Calculations on a sheet of tungsten dioxide with PBEsol yield an average in-plane Young's modulus of the sheet of 246.6 N/m. With LDA, we obtain for trigonal CaMg2Bi2 (No. 164) (+3% [0001] uniaxial strain) an electron effective mass of 0.05 m0. Experiment gives unstrained HfO2 (amorphous) a band gap of 5.7 eV (electron energy loss spectroscopy). Calculations on rutile hafnium oxide (+1% [110] uniaxial strain) with HSE06@PBE yield a calculated E_g of 5.79 eV. Calculations on cubic aluminum nitride (No. 216) (ε_biax = +1.6% in the (110) plane) with PET-OMAD-S (machine-learned potential) yield a strain-induced change in total energy of 6.961 meV/atom and a mean in-plane stress (negative in compression) of 6.591 GPa. With r²SCAN+rVV10, we obtain for PtSSe (P-6m2) a calculated E_g of 0.00 eV. Calculations on tetragonal Mg7V (No. 139) ((110) biaxial strain, ε_∥ = +2.4%, ε_⊥ = 0) with PBE yield a total magnetic moment per atom of 0.00 μB per atom. With MACE-MPA-0 (machine-learned potential), we obtain for monoclinic TiPt2NiSi4 (No. 6) (+1.5% [010] uniaxial strain) a strain-induced change in total energy of 0.679 meV/atom and a uniaxial stress σ (positive in tension) of 0.987 GPa. Calculations on corundum-type Mg4Ta2O9 (No. 165) (ε_biax = +1.2% in the (11-20) plane) with HSE06@PBE yield a calculated E_g of 6.18 eV.